Computed values

InAs (F-43m) with Ge on 6.25% of the As sites (1.1×10²¹ cm⁻³), periodic array of neutral dopants, at the undoped r2SCAN+rVV10 lattice, no spin-orbit coupling / LAK on r²SCAN geometries (remark: not checked against measurements) / number of free holes per dopant atom: 1
cubic SiC (3C, F-43m) with 6.25% of the silicon atoms replaced by aluminum (3.0×10²¹ cm⁻³), periodically doped with neutral impurities, r2SCAN cell parameters from before doping, excluding SOC / r2SCAN meta-GGA (remark: not checked against measurements) / number of free holes per dopant atom: 1